## wurtzite BeTe in P63mc
DFT (r2SCAN) results
density: 5.01 g/cm³
energy relative to competing phases: 6 meV per atom
atomisation energy per atom: 3.49 eV atom⁻¹
experimental value: BeTe (F-43m): cohesive energy 661 kJ/mol (heats of formation); BeTe (zincblende, F-43m): density 5.09 g/cm³ (calculated density)

## InPt2Y2Lu3 in I4cm, #108
DFT (r2SCAN) results
density: 10.08 g/cm³
energy relative to competing phases: 39 meV per atom
atomisation energy per atom: 5.29 eV atom⁻¹
density of states at the Fermi level: 1.00 per eV per atom

## ScLiNaO2F in P3m1, #156
DFT (r2SCAN) results
density: 3.27 g/cm³
atomisation energy per atom: 5.32 eV atom⁻¹

## YAuTe2 in P-421m
r²SCAN+rVV10 results
density: 7.91 g/cm³
atomisation energy per atom: 4.28 eV atom⁻¹